Calculated properties

[PBE] CsCrI₃ (space group C2/c): mass density = 4.44 g cm⁻³, decomposition energy (negative if stable) = 58 meV per atom, cohesive energy = 2.57 eV atom⁻¹